DFT results

Task: estimate the DFT-PBEsol result for OSW (space group Cmmm, No. 65).
Answer: longest S–neighbour distance in the first coordination sphere 2.372 Å